{"compound": "tin lead germanide SnPbGe2", "space_group": "R3m", "system": "+1% uniaxial strain along [0001]", "method": "revTPSS", "volume [Å³/atom]": 30.7}
{"compound": "cesium gallium telluride CsGaTe2", "space_group": "C2/c", "system": "-2% biaxial strain in the (010) plane", "method": "HSE06@PBE", "theoretical smallest direct gap [eV]": 2.237}
{"compound": "HfZrSiGeO8", "space_group": "I-4m2", "method": "SevenNet-0 (machine-learned potential)", "bulk modulus [GPa]": 200}
{"compound": "ruthenium chromium molybdenum nitride RuCr2MoN4", "space_group": "Pmm2", "method": "SevenNet-0 (machine-learned potential)", "lowest optical phonon at the zone centre (negative if imaginary) [cm⁻¹]": 52.59}